First-principles data

[DFT-HSE06] monoclinic indium tin oxide (In4SnO8) [C2/m], neutral In monovacancy (V(In)) (4-fold site), 26-atom host supercell: computed energy gap between occupied and unoccupied states = 1.867 eV, M_tot per cell = 3 Bohr magnetons, maximum local spin moment = 0.765 Bohr magnetons
[DFT-PBEsol] trigonal calcium magnesium sulfide (CaMg2S3) [P-3m1], neutral interstitial Cu atom (Cu(i)), 24-atom host supercell: computed energy gap between occupied and unoccupied states = 0.000 eV
[vdW-DF2] trigonal Al5As4InSb2 [P3m1]: computed energy gap between occupied and unoccupied states = 0.034 eV
[DD-RSH-CAM] trigonal Se3Te5W4 [P3m1], Sb atom occupying a Te lattice site (Sb(Te)) (site 3 of 5), 1 out of 15: computed energy gap between occupied and unoccupied states = 0.000 eV
[optB88-vdW] W2Se3Te [Pmm2], neutral W vacancy (site 4 of 4), 24-atom cell: computed energy gap between occupied and unoccupied states = 0.000 eV
[DFT-HSE06] triclinic BaO14P4V2 [P-1], Ti atom occupying a vanadium lattice site (Ti(V)), 1 out of 4: computed energy gap between occupied and unoccupied states = 2.053 eV, M_tot per cell = 7 Bohr magnetons, maximum local spin moment = 1.658 Bohr magnetons
[GW (G0W0@HSE06)] monoclinic BrHNa2O [P2_1/m], neutral H monovacancy (V(H)), 30-atom host supercell: computed energy gap between occupied and unoccupied states = 5.568 eV
[DFT-HSE06] lanthanum stannate pyrochlore, Pr atom occupying a La lattice site (Pr(La)), 1 out of 8: computed energy gap between occupied and unoccupied states = 3.472 eV, M_tot per cell = 2 Bohr magnetons, maximum local spin moment = 1.888 Bohr magnetons
[GFN1-xTB (tight binding)] monoclinic Ge8Si3Sn [Pm], neutral Si monovacancy (V(Si)) (site 3 of 3), 24-atom host supercell: computed energy gap between occupied and unoccupied states = 0.000 eV
[DD-RSH-CAM] Sc2S3 [Fddd], Nb substituting for Sc (site 1 of 2), 1 in 16: computed energy gap between occupied and unoccupied states = 1.097 eV, M_tot per cell = 2 Bohr magnetons, maximum local spin moment = 1.179 Bohr magnetons
[r2SCAN+D3(BJ)-ATM] tetragonal magnesium cadmium mercury sulfide (MgCd2HgS4) [I-42m], P atom occupying a S lattice site (P(S)), 1 out of 16: computed energy gap between occupied and unoccupied states = 0.000 eV
[HSE06+D3(BJ)] WMoS3Se [P-1], Sb substituting for Mo, 1 in 4 (remark: doubtful: the cell isn't fully relaxed): computed energy gap between occupied and unoccupied states = 0.000 eV, M_tot per cell = 1 Bohr magnetons, maximum local spin moment = 0.175 Bohr magnetons
[optB86b-vdW] Hf3ZrS5Se3 [P3m1]: computed energy gap between occupied and unoccupied states = 0.158 eV
[DFT-PBEsol] monoclinic Hg6Se3Te4Zn [Cm]: computed energy gap between occupied and unoccupied states = 0.000 eV
[r2SCAN+D3(BJ)-ATM] Mg2Zn6S7Se [Pm], P substituting for S (site 1 of 7), 1 in 14: computed energy gap between occupied and unoccupied states = 0.000 eV
[HSEsol] Ga5AlN6 [Pm], neutral Ga vacancy (site 1 of 5), 24-atom cell: computed energy gap between occupied and unoccupied states = 0.821 eV, M_tot per cell = 3 Bohr magnetons, maximum local spin moment = 0.665 Bohr magnetons